formula & space group & case & theory & result \\
\hline
Sb2STe2 & P2/m & uniaxially strained by -1% along [010] & PET-MAD-S 1.6+D3(BJ) (machine-learned potential) & energy relative to the unstrained cell 0.491 meV/atom; uniaxial stress, positive in tension -0.545 GPa \\
KVS2O8 & C2/m & - & GGA-PBEsol & formation energy -1.83 eV per atom \\
CdMg3O4 & Pmm2 & - & HLE17 & calculated band gap 2.90 eV \\
Rb3OsSe4 & I4/mmm & - & PBEsol+SOC & net magnetic moment 0.10 μB per atom \\